Simulation summary

Q: What does r2SCAN meta-GGA give for orthorhombic RbClO4?
A: The magnetic moment is 0.00 μB/atom.

Task: estimate the DFT (PBEsol) result for PrNbO4 [C2/c] (remark: 4f moments left out).
Answer: magnetic moment 0.00 μB/atom